Computed values

Formula & Symmetry & experiment & Method & Result \\
\hline
lithium scandium sulfide LiScS2 & No. 8 & - & r2SCAN & density ρ 2.70 g/cm3; energy relative to competing phases 17 meV/atom; atomization energy per atom 4.88 eV per atom \\
La-Mg-Al compound LaMgAl2 & No. 65 & - & r2SCAN & density ρ 3.65 g/cm3; energy relative to competing phases 43 meV/atom; atomization energy per atom 3.57 eV per atom; density of states at the Fermi level 0.46 per eV per atom \\
alpha-CuGaO2 & - & density 6.034 g/cm³ (X-ray) & PBE & density ρ 6.03 g/cm3; energy relative to competing phases -15 meV/atom; atomization energy per atom 4.40 eV per atom \\
scandium nickel silicide Sc3Ni2Si2 & No. 12 & - & PBE & density ρ 4.43 g/cm3; energy relative to competing phases 79 meV/atom; atomization energy per atom 5.15 eV per atom; density of states at the Fermi level 0.56 per eV per atom \\